We ran PBEsol on the (100) facet of GaZnAu2Sr (I-4m2, no. 119) (6.4-Å-thick slab) and found that its work function is 3.58 eV.